Computed values

adsorbed SiOC(CH$_3$)(CHC(CH$_3$)(O)) on Ru(0001) | optB88-vdW//rev-vdW-DF2 (remark: the same calculation in rev-vdW-DF2 missed its lab check; some starts fell apart, so it may be short-lived) | formation energy (against CH4(g), H2O(g), SiH4(g) and H2(g)): 2.45 eV